DFT results

Crystal	Space group	Case	Theory	Remark	Result
LaRhIn2	Cmcm	(001) surface, 4.0 Å film	r2SCAN+SOC	doubtful: it includes the strain energy of another functional's geometry	surface energy per unit area 1.23 J m⁻²
Al₄GaAsSb₄	R3m, no. 160	-	PET-OMat-S (machine-learned potential)	-	elastic tensor component C44 25.30 GPa; Hill-averaged Poisson ratio 0.259; theoretical Vickers hardness (Hv, empirical model) 4.284 GPa; longitudinal wave speed cL in a polycrystal 4.540 km s⁻¹; transverse wave speed cT in a polycrystalline solid 2.588 km s⁻¹; Debye temperature (elastic) 278.7 K
BiSnIn₂Au	P3m1, no. 156	-	DFT-PBEsol	-	DOS within ~0.2 eV of EF 0.467 states/eV per atom
Al₃Cr₂(110)	P4₁32, no. 213	9.1 Å film	r2SCAN+rVV10	-	E_vac − EF 4.30 eV
Ga₂Pt₂Rh(112̄0)	P3̄m1, no. 164	8.2 Å film	HSE12	-	DOS within ~0.2 eV of EF 0.227 states/eV per atom
Rh6PtGa	C2/m	neutral Pt-on-Rh antisite (next to 3 Ga, 1 Pt and 8 Rh), 32-atom cell	HISS	-	DOS within ~0.4 eV of EF 0.692 states/eV per atom
Cd5S2Se3	R3m	(11-20) surface, 4.2 Å film	DFT (r2SCAN)	-	calculated band gap 2.36 eV
MoIr6Ga	P4/mmm	-	hybrid DFT (HSE06)	-	E_form -0.37 eV atom⁻¹
Rb3MgH5	I4/mcm	Zn substituting for Mg, 1 in 4	hybrid DFT (HSE06)	doubtful: it includes the strain energy of another functional's geometry	substitution energy E_sub -0.05 eV
Pt₅Cr(110)	P4/mmm, no. 123	3.8 Å film	PBEsol+DMFT	-	calculated band gap 0.00 eV
Rh₃Cr(311)	Pm3̄m, no. 221	5.6 Å film	PET-OMat-S (machine-learned potential)	-	surface energy per unit area 2.57 J m⁻²
RhRuLaSiP	C2, no. 5	-	DFT-PBEsol	-	atomic volume 16.8 Å³ per atom